DFT results

We ran LDA on the ordered CdS0.6Se0.4(11-20) surface [R3m, no. 160] (d_slab = 8.4 Å) and found that its electron affinity is 4.63 eV.
We ran rev-vdW-DF2 on the ordered Sn0.25Si0.25Ge0.5(11-20) surface [P3m1, no. 156] (4.2 Å thick hydrogen-passivated film) and found that its electron affinity is 3.13 eV.
We ran GGA-PBE on the w-boron nitride(11-20) surface [P63mc, no. 186] (d_slab = 7.6 Å) and found that its electron affinity is 2.64 eV. As measured, BN (cubic, F-43m) has an electron affinity of -0.3 eV.
When the (100) surface of SnSiO4 [P-421m] (8.9 Å film) is calculated with GGA-PBEsol, the electron affinity is 5.70 eV.